Calculations on B2PAs (space group R3m) (-2.4% (10-10) biaxial strain) with MACE-MPA-0 (machine-learned potential) yield a strain-induced change in total energy of 16.44 meV per atom and an average of the two in-plane principal stresses (tension taken as positive) of -8.780 GPa.